Simulation summary

## Al<sub>6</sub>C<sub>3</sub>N<sub>2</sub> (0001) (space group R-3m, no. 166)
r2SCAN results
surface energy: 1.17 J/m2

## InNbO4 (space group P2/c), (010) surface
r2SCAN+rVV10 results
surface energy: 1.10 J/m2

## ScCu3Ga2 (space group P63/mmc), (0001) surface
r2SCAN results
surface energy: 1.27 J/m2

## La<sub>12</sub>Ni<sub>6</sub>Zn (111) (space group Im-3, no. 204), nonmagnetic calculation
r2SCAN results
surface energy: 0.85 J/m2

## disodium trititanate (001) (space group P2<sub>1</sub>/m, no. 11)
r2SCAN results
surface energy: 0.63 J/m2

## K3Nb8O10F4 (space group P4mm), (001) surface
r2SCAN results
surface energy: 0.21 J/m2

## Cu2GeTeS2 (space group Imm2), (101) surface
r2SCAN results
remark: may be polar
surface energy: 0.37 J/m2

## CuScS2 (space group R-3m), (0001) surface
r2SCAN results
surface energy: 0.17 J/m2

## lanthanum diselenide (10-2) (space group P2<sub>1</sub>/c, no. 14)
r2SCAN results
surface energy: 0.60 J/m2

## HfN<sub>5</sub>Sc<sub>5</sub> (201) (space group C2/m, no. 12)
r2SCAN results
surface energy: 1.76 J/m2

## Cd<sub>2</sub>HgSSe<sub>2</sub> (310) (space group Cmc2<sub>1</sub>, no. 36)
r2SCAN+rVV10 results
surface energy: 0.40 J/m2

## LaMoO<sub>4</sub> (13-1) (space group C2/c, no. 15)
r2SCAN+rVV10 results
surface energy: 1.16 J/m2

## N<sub>2</sub>Zr<sub>5</sub> (301) (space group C2/c, no. 15)
r2SCAN results
surface energy: 2.13 J/m2

## BiOS (310) (space group Cmce, no. 64)
r2SCAN+rVV10 results
surface energy: 0.55 J/m2

## Cr<sub>11</sub>Mo<sub>5</sub> (110) (space group Pm, no. 6)
r2SCAN+rVV10 results
surface energy: 3.03 J/m2

## GdLa<sub>2</sub>Si<sub>2</sub> (211) (space group P4/mbm, no. 127)
r2SCAN results
surface energy: 1.03 J/m2